compound; symmetry; system; functional; work function [eV]
Gd2Tl; P6_3/mmc; (0001) facet, Gd termination above GdTl; DFT-r2SCAN; 2.5
eta-carbide W6Fe6C; -; (110) facet, a half-occupied layer of Fe termination above 2 W; DFT-r2SCAN; 4.4